DFT results

- CuSn₂, (001) film, about 12 Å thick, with aluminum in place of the outermost tin: DFT (r2SCAN) work function Φ 4.08 eV
- HfNbPd in #129, (100) surface, 6.8 Å thin film: DFT (r2SCAN) work function Φ 3.51 eV
- AuCuIn₄ in #123, (101) surface, 14.8 Å thin film: DFT (PBEsol) work function Φ 4.11 eV
- Ru₃Pt₂Ni in #156, (112̄0) surface, 6.8 Å thin film: HISS work function Φ 4.74 eV
- NbSn₂ in #139, (100) surface, 5.4 Å thin film: DFT (r2SCAN) work function Φ 4.45 eV
- cerium disilicide in #141, (110) surface, 10.0 Å thin film: optB86b-vdW work function Φ 3.81 eV
- Ca₆ZnAl in #139, (100) surface, 13.2 Å thin film: SG4 work function Φ 2.92 eV
- Sr₂Pd in #140, (101) surface, 7.6 Å thin film: DFT (PBEsol) (remark: doubtful: the cell's symmetry or starting geometry may have kept it from a lower structure) work function Φ 2.71 eV